Formula & Symmetry & System & Functional & Remark & Result \\
\hline
Li15Pd4 & I-43d & isolated Cu solute atom & DFT-r2SCAN & it replaces Li & dissolution energy at saturation 0.17 eV; ΔV -9.7 Å³ per solute atom \\
NbRuP & Pnma & isolated Bi solute atom & DFT-r2SCAN & it replaces P & dissolution energy at saturation 2.79 eV; ΔV 15.1 Å³ per solute atom \\
TiN & - & isolated S solute atom & DFT-r2SCAN & it replaces N & dissolution energy at saturation 2.58 eV; ΔV 11.2 Å³ per solute atom \\
Tb4Sb3 & I-43d & isolated Fe solute atom & r2SCAN+rVV10 & it replaces Sb; 4f moments left out & dissolution energy at saturation 1.02 eV; ΔV -4.5 Å³ per solute atom; magnetic moment m of the solute 2.5 μB \\
Hf3Ge2 & P4/mbm & isolated Ti solute atom & DFT-r2SCAN & it replaces Hf & dissolution energy at saturation 0.37 eV; ΔV -4.1 Å³ per solute atom \\
Sc3GaN & Pm-3m & dilute Ba solute & DFT-r2SCAN & it replaces Sc & dissolution energy at saturation 3.21 eV; ΔV 21.2 Å³ per solute atom \\
Sc3SnC & Pm-3m & dilute O_{C} defect & DFT-r2SCAN & - & dissolution energy at saturation 0.23 eV; ΔV -5.6 Å³ per solute atom; strongest solute–vacancy binding energy among neighboring sites 1.08 eV \\
HfNi4P2 & P42/mnm & isolated In solute atom & DFT-r2SCAN & it replaces Hf & dissolution energy at saturation 1.67 eV; ΔV 3.9 Å³ per solute atom \\
Hf3Zn3N & Fd-3m & dilute O_{N} defect & DFT-r2SCAN & - & dissolution energy at saturation 0.38 eV; ΔV 0.5 Å³ per solute atom \\
YCu6O8 & Fm-3m & dilute Mo solute & DFT-r2SCAN & it replaces Y & dissolution energy at saturation 1.85 eV; ΔV -8.2 Å³ per solute atom; magnetic moment m of the solute 1.3 μB \\
tetragonal HfH2 & - & isolated Zn solute atom & DFT-r2SCAN & it replaces Hf & dissolution energy at saturation 3.07 eV; ΔV -1.6 Å³ per solute atom \\
Co2AlSi2 & P-3m1 & isolated As solute atom & DFT-r2SCAN & it replaces Si & dissolution energy at saturation 1.79 eV; ΔV 2.9 Å³ per solute atom \\
Sc3S4 & C2/m & dilute Zr solute on Sc's site & DFT-r2SCAN & - & dissolution energy at saturation 0.17 eV; ΔV -1.0 Å³ per solute atom \\
PtTe & R-3m & dilute Co solute & r2SCAN+rVV10 & it replaces Pt & dissolution energy at saturation 1.42 eV; ΔV -2.4 Å³ per solute atom; magnetic moment m of the solute 1.4 μB \\
Nb5GaSn2 & I4/mcm & dilute Al solute & DFT-r2SCAN & it replaces Ga & dissolution energy at saturation -0.03 eV; ΔV 0.6 Å³ per solute atom \\
Cr6CN2 & P-31m & dilute Nb solute on Cr's site & DFT-r2SCAN & - & dissolution energy at saturation 0.97 eV; ΔV 5.3 Å³ per solute atom \\
Ni3PdSi4 & P21/m & isolated P solute atom & DFT-r2SCAN & it replaces Si & dissolution energy at saturation 0.37 eV; ΔV -0.2 Å³ per solute atom \\
η-AuSn4 & Ccce & isolated Ag solute atom & DFT-r2SCAN & it replaces Sn & dissolution energy at saturation 0.07 eV; ΔV -8.4 Å³ per solute atom \\
L12 Mn3Ge & Pm-3m & dilute Sr solute & DFT-r2SCAN & it replaces Mn & dissolution energy at saturation 4.65 eV; ΔV 33.4 Å³ per solute atom \\
TiVN2 & P4/mmm & isolated Rh solute atom & DFT-r2SCAN & it replaces V & dissolution energy at saturation 2.60 eV; ΔV 2.6 Å³ per solute atom; magnetic moment m of the solute 0.6 μB \\
SrCo2Al9 & P6/mmm & isolated Ni solute atom & DFT-r2SCAN & it replaces Co & dissolution energy at saturation -0.21 eV; ΔV 0.5 Å³ per solute atom \\
CaPdIn2 & Cmcm & isolated Rh solute atom & DFT-r2SCAN & it replaces Pd & dissolution energy at saturation -0.03 eV; ΔV -1.4 Å³ per solute atom \\
ScNbB4 & Immm & dilute Hf solute & DFT-r2SCAN & it replaces Nb & dissolution energy at saturation -0.20 eV; ΔV 2.4 Å³ per solute atom \\
WCo3 & P-6m2 & isolated Cu solute atom & DFT-r2SCAN & it replaces W; Another defect let the crystal relax to a form that is 4 meV per atom lower, so the crystal may be unstable, though in a metal so small a gain may come from the sampling of k-points & dissolution energy at saturation -1.12 eV; ΔV -5.0 Å³ per solute atom \\